Calculated properties

* cubic ZnSe, +3% uniaxial strain along [111]: Stillinger-Weber (force field) energy relative to the unstrained cell 5.236 meV/atom, uniaxial stress, positive in tension 2.567 GPa
* Cu₃Ag₂ (C2/m): r²SCAN electron-phonon coupling constant λ 0.163, electrons' mean free path at 300 K 34.84 nm